a near-interface O vacancy complexed with 2 F atoms at HfO₂/GaN(0001) (interface 1 between GaN (Ga face, (0001)) and amorphous HfO₂, 0.8 Å into the HfO₂) was studied in DFT-r2SCAN (remark: one site in one model; includes a wider rearrangement of the stack; a lower structure may be missing; not checked against measurements), where its binding energy (positive if bound) relative to 2 separate atoms of interstitial F 4.2 Å into the amorphous HfO2 (Fermi level at the VBM of GaN) equals 3.09 eV and its binding energy (positive if bound) relative to 2 separate atoms of interstitial F 4.2 Å into the amorphous HfO2 (Fermi level at mid-gap of GaN) equals 3.09 eV.